Computed values

Q: What does r²SCAN+SOC give for a Se-for-S substitution (Se(S)) (next to 1 Ag and 3 Ni) in rhombohedral Ag1 Ni6 S8 (No. 148) (1 of 16 replaced) (remark: doubtful: it includes the strain energy of another functional's geometry)?
A: The energy of substitution is 0.31 eV.

Task: estimate the HSE06 result for tetragonal Ir2 La1 Mg4 (No. 136).
Answer: theoretical band gap 0.00 eV

Task: estimate the PBEsol result for a (010) thin film of C3 Si2 W1 (thickness ≈ 14 Å, indices referred to the ordered cell).
Answer: work function 5.28 eV

Q: What does PBEsol give for orthorhombic Bi1 Nb1 Ti6 (No. 38)?
A: The density of states N(E) averaged over approximately EF ± 0.4 eV is 1.223 states/eV per atom.

Q: What does PBEsol give for the (11-20) surface of MgZn2SSe2 (P3m1) (4.0 Å film)?
A: The electron affinity is 3.38 eV.

Task: estimate the r2SCAN result for a neutral Ge-site vacancy (V(Ge)) (site 9 of 9) in monoclinic Ge9 Si1 Sn6 (No. 8) (simulation box of 32 atoms).
Answer: maximum atomic displacement in the host lattice 2.085 Å

Task: estimate the PBEsol result for a neutral P antisite on the vanadium site (P(V)) in CrVO4-type PVO4 (No. 63) (36-atom simulation cell, with respect to the elemental phases) (remark: not the ground state).
Answer: E_form 4.26 eV

Task: estimate the SOGGA result for Re substituting for Pd in Pd3In (Pm-3m) (1 in 24).
Answer: density of states N(E) averaged over approximately EF ± 0.4 eV 0.705 states/eV per atom

Task: estimate the PET-OMAD-S (machine-learned potential) result for Sr4CdInSnSi (Cm).
Answer: mean atomic volume 32.3 Å³ per atom

Task: estimate the LDA result for a neutral Ni self-interstitial (Ni(i)) in orthorhombic Bi2 Ni1 O6 (No. 58) (simulation box of 36 atoms).
Answer: density of states N(E) averaged over approximately EF ± 0.4 eV 0.371 states/eV per atom, degree of spin polarisation around EF -7.83 %, net μ_spin per cell 1.82 Bohr magnetons and maximum spin magnetic moment on a single atom 1.261 Bohr magnetons

Task: estimate the r2SCAN result for a P-for-Te substitution (P(Te)) in tetragonal Hf1 Rb4 Te4 (No. 121) (1 of 16 replaced).
Answer: net μ_spin per cell 1 Bohr magnetons and maximum spin magnetic moment on a single atom 0.426 Bohr magnetons

Q: What does rMS-RPBEl give for a neutral Mg-site vacancy (V(Mg)) (next to 8 Ca and 6 Mg) in monoclinic Al1 Ca3 Mg2 (No. 10) (48-atom simulation cell, with respect to the elemental phases) (remark: doubtful: it includes the strain energy of another functional's geometry)?
A: The E_form is 0.70 eV.

Task: estimate the optB86b-vdW result for a neutral vanadium antisite on the Ir site (site 1 of 2) in hexagonal Cr1 Ir6 V1 (No. 187) (simulation box of 24 atoms).
Answer: density of states N(E) averaged over approximately EF ± 0.4 eV 0.745 states/eV per atom

Q: What does mBEEF give for Gd2S3-type Sc2O3 (Pnma) (remark: doubtful: it includes the strain energy of another functional's geometry)?
A: The ΔEf is -3.68 eV/atom.
In the lab, Sc2O3 (Ia-3) shows a formation enthalpy of -1909.9 kJ/mol (298 K).

Q: What does r2SCAN give for Ta substituting for Mo (next to 1 Al, 3 Ti and 4 W) in TiW2Mo4Al (R-3m) (1 in 16)?
A: The density of states N(E) averaged over approximately EF ± 0.4 eV is 0.768 states/eV per atom.

Task: estimate the PET-MAD-S 1.6 (machine-learned potential) result for tetragonal Cu1 Hf1 Ti1 (No. 123).
Answer: bulk elastic modulus 114 GPa